DFT results

| crystal | space group | method | result |
|---|---|---|---|
| Ru5Y2GeSi2 | P4/mbm, no. 127 | r²SCAN | unscreened plasma energy of free electrons 3.25 eV; least unscreened plasma energy over polarisations 2.45 eV; lowest plasmon 19.76 eV; sunlight absorbed by an opaque piece 53 %; daylight through a 10 nm film 28 %; width of hyperbolic range 0.00 eV |
| Ni2Ca2Ge | C2/c, no. 15 | r²SCAN | unscreened plasma energy of free electrons 3.14 eV; least unscreened plasma energy over polarisations 1.86 eV; lowest plasmon 12.88 eV; plasmonic quality −ε1/ε2 at 633 nm 0.17; sunlight absorbed by an opaque piece 44 %; daylight through a 10 nm film 33 % |
| CaYAgIn | F-43m | r²SCAN | unscreened plasma energy of free electrons 4.37 eV; lowest plasmon 10.90 eV; sunlight absorbed by an opaque piece 46 %; daylight through a 10 nm film 34 %; mean interband ε2 from 800 to 2500 nm 21 |
| AuPtPdSc | I-4m2, no. 119 | r²SCAN | unscreened plasma energy of free electrons 4.67 eV; least unscreened plasma energy over polarisations 3.96 eV; lowest plasmon 10.86 eV; sunlight absorbed by an opaque piece 46 %; daylight through a 10 nm film 20 %; width of hyperbolic range 0.00 eV |